DFT results

formula; space group; method; result
CuAu-ordered GaAlAs2; P-4m2; HSE; computed band gap 1.84 eV
Y3Cu11; #71; r2SCAN+rVV10; bulk modulus 114 GPa
AgCu2AsS4; #31; r²SCAN; "shear modulus of elasticity 27 GPa; elastic modulus 71 GPa"
YZnGe; #194; revTPSS; "density ρ 6.41 g/cm^3; DOS at EF 0.20 per eV per atom"
LaAuTe2; #57; r²SCAN; bulk modulus 43 GPa
HfTi2O; Cmmm; r²SCAN; "surface energy for the energetically favored orientation and termination 2.06 J/m²; Φ (lowest-energy face, lowest-energy termination) 3.75 eV"
LaAsOS2; P21/c; HSE; "computed lowest direct bandgap 2.51 eV; computed band gap including spin-orbit coupling 2.40 eV"
InAsS; #11; r2SCAN+rVV10; "shear modulus of elasticity 33 GPa; elastic modulus 84 GPa"